Simulation summary

DFT-LDA run on SnGeO3 in R3 (remark: doubtful: it includes the strain energy of another functional's geometry) finished: mixing energy relative to Sn2O3 and Ge2O3 in the R-3 structure = 15.44 meV per atom